Calculated properties

Compound  System  Method  Remark  Electron affinity (EA) [eV]
CdBr2  sheet, on the lattice of CdCl2  HSE06  -  3.10
PbSeO₃  two-dimensional crystal, ε_biax = +3% in plane  r²SCAN+SOC  -  2.48
V2S3Se  sheet  r²SCAN+rVV10  doubtful  5.48
ZrSe₂  two-dimensional crystal  PBE  -  5.19
AsSbSTe₂  two-dimensional crystal  LAK  doubtful  4.84
SnS  two-dimensional crystal  PBE  -  3.47
SrBiSe₂F  two-dimensional crystal  LDA  -  4.76
Ga₂Sb₄Te₉  two-dimensional crystal  RPBE  -  4.20
Sb₂SSeI₂  two-dimensional crystal, ε_biax = +1.5% in plane  PBEsol+D3(BJ)  -  4.23
Ga3TeS2  sheet, +1.5% uniaxial strain in its plane, at right angles to a shortest lattice vector  PBE  -  4.08
ordered HfS₁.₅Se₀.₅  two-dimensional crystal  HSE06@PBE  -  4.76
MoS₂  two-dimensional crystal, ε_biax = +2.4% in plane  PBEsol  -  4.57